First-principles data

With rev-vdW-DF2, we obtain for rhombohedral Ba<sub>2</sub>ZnCuAl<sub>6</sub> (R-3m, rhombohedral) a N(E) within ~0.2 eV of E<sub>F</sub> of 0.500 states/eV per atom.
With DFT (LDA), we obtain for SnGeSi6 (P3m1) a N(E) within ~0.2 eV of E<sub>F</sub> of 0.073 states/eV per atom.
With DFT-PBEsol, we obtain for In4BSb5 (Imm2) a N(E) within ~0.2 eV of E<sub>F</sub> of 0.063 states/eV per atom, a polycrystalline shear modulus in the Voigt-Reuss-Hill approximation of 24.10 GPa, an isotropic Young's modulus in the Voigt–Reuss–Hill (VRH) scheme of 61.94 GPa, a VRH Poisson's ratio of 0.285, an empirically estimated Vickers hardness of 3.639 GPa and a longitudinal wave velocity of the polycrystalline aggregate of 3.699 km/s.
Calculations on tetragonal Ti<sub>2</sub>ZnAl (P4/mmm, tetragonal) with DFT-r2SCAN yield a N(E) within ~0.2 eV of E<sub>F</sub> of 0.879 states/eV per atom, a Fermi velocity averaged over the Fermi surface of 3.035 10⁵ m/s, a direction-averaged ω<sub>p</sub> of 4.144 eV, an in-plane Drude plasma frequency of 4.484 eV, a Drude plasma energy ħω_p along the c axis of 3.363 eV and a direction-averaged ρλ of 10.42 10⁻¹⁶ Ω m².
With HISS, we obtain for ScZnGaAl (Pmmm) a N(E) within ~0.2 eV of E<sub>F</sub> of 0.221 states/eV per atom, a Fermi velocity averaged over the Fermi surface of 10.15 10⁵ m/s, a polycrystalline shear modulus in the Voigt-Reuss-Hill approximation of 74.70 GPa, an isotropic Young's modulus in the Voigt–Reuss–Hill (VRH) scheme of 175.8 GPa, a VRH Poisson's ratio of 0.177 and a longitudinal wave velocity of the polycrystalline aggregate of 6.078 km/s.
Calculations on tetragonal Ti<sub>3</sub>Zn<sub>2</sub>Sn (P4/mmm, tetragonal) (at the lattice parameters of Ti<sub>3</sub>Zn<sub>2</sub>Ga) with DFT-PBEsol yield a N(E) within ~0.2 eV of E<sub>F</sub> of 0.868 states/eV per atom.
With AM05, we obtain for cubic Sc<sub>3</sub>YO (Pm-3m, cubic) (at 0.5 GPa) a N(E) within ~0.2 eV of E<sub>F</sub> of 1.468 states/eV per atom.
With rSCAN, we obtain for orthorhombic Sn<sub>2</sub>Ge<sub>5</sub>C (Cmm2, orthorhombic) a N(E) within ~0.2 eV of E<sub>F</sub> of 0.099 states/eV per atom.
With BEEF-vdW, we obtain for tetragonal Ti<sub>3</sub>Rh<sub>5</sub> (P4/mmm, tetragonal) a N(E) within ~0.2 eV of E<sub>F</sub> of 0.901 states/eV per atom.
With rVV10, we obtain for tetragonal Co<sub>2</sub>Ni<sub>3</sub>Ag (P4/mmm, tetragonal) (+1.5% (001) biaxial strain, out-of-plane dimension fixed) a N(E) within ~0.2 eV of E<sub>F</sub> of 1.145 states/eV per atom, a near-E<sub>F</sub> spin polarization of -73.36 % and a max. atomic spin moment m<sub>s</sub> of 1.739 μ_B.
Calculations on MnP-type NiSi (Pnma) with DFT (LDA) (remark: doubtful) yield a N(E) within ~0.2 eV of E<sub>F</sub> of 0.232 states/eV per atom.
Calculations on tetragonal Ba<sub>2</sub>N (P4/nmm, tetragonal) (at the lattice parameters of Ba<sub>2</sub>O) with DFT-r2SCAN yield a N(E) within ~0.2 eV of E<sub>F</sub> of 0.575 states/eV per atom, a direction-averaged ω<sub>p</sub> of 2.296 eV, an in-plane Drude plasma frequency of 2.751 eV, a Drude plasma energy ħω_p along the c axis of 0.818 eV, a direction-averaged ρλ of 38.82 10⁻¹⁶ Ω m² and a bulk resistivity × MFP, basal plane of 27.05 10⁻¹⁶ Ω m².